DFT (PBEsol) gives trigonal Ta$_{2}$VSi$_{2}$C$_{5}$ [P3m1, trigonal] a DOS near E$_{F}$ (about ±0.2 eV) of 0.425 states/eV per atom. DFT (PBEsol) predicts that MnGaP2O8 [C2] (on the lattice of AlGaP2O8) (remark: without LO-TO splitting) has a highest-frequency Γ mode without LO–TO splitting of 1125 1/cm. DFT (PBEsol) gives rhombohedral Zr$_{2}$W$_{2}$C$_{3}$ [R$\bar{3}$m, rhombohedral] (remark: without LO-TO splitting) a highest-frequency Γ mode without LO–TO splitting of 661 1/cm. hybrid DFT (HSE06) predicts that ZnTl2SnSb4 [I-42m] has a DOS near E$_{F}$ (about ±0.2 eV) of 0.013 states/eV per atom. PET-OMat-S (machine-learned potential) predicts that hexagonal Ni$_{2}$SnSb [P$\bar{6}$m2, hexagonal] has a mean atomic volume of 17.4 Å3/atom. DFT (LDA) predicts that LiIrSe₂ [P3̄m1] (on the lattice of LiIrS2) (remark: without LO-TO splitting) has a highest-frequency Γ mode without LO–TO splitting of 413 1/cm. hybrid DFT (HSE06) gives orthorhombic InAl$_{4}$P$_{5}$ [Imm2, orthorhombic] (remark: doubtful: it includes the strain energy of another functional's geometry) a formation energy from the elements of -0.65 eV atom⁻¹. DFT (r2SCAN) predicts that tetragonal Fr$_{2}$AuCl$_{5}$ [P4/mmm, tetragonal] (remark: doubtful: it relaxed to a cell whose proportions differ from the given one's by over 8%) has a bulk modulus B$_{0}$ of 11 GPa. hybrid DFT (HSE06) gives HfV2TaC4 [Pmm2] a mean atomic volume of 10.3 Å3/atom. r2SCAN+rVV10 predicts that FeC4O4 [Ibam] has a mean atomic volume of 13.8 Å3/atom. PET-OMat-S+D3(BJ) (machine-learned potential) gives chalcopyrite zinc germanium nitride a min. optical phonon freq. at Γ (imag. as negative) of 163.9 1/cm. DFT (LDA) gives cubic lithium oxide (Li$_{2}$O) [Fm$\bar{3}$m, cubic] (+2.4% equibiaxial strain in (110)) an E$_{strained}$ − E$_{unstrained}$ of 5.401 meV/atom and a mean in-plane normal stress in the tension-positive convention of 4.417 GPa.